Crystal & Space group & Functional & Elastic shear modulus [GPa] & Modulus of elasticity [GPa] \\
\hline
Bi5As11O23 & P1 & r²SCAN+rVV10 & 21 & 50 \\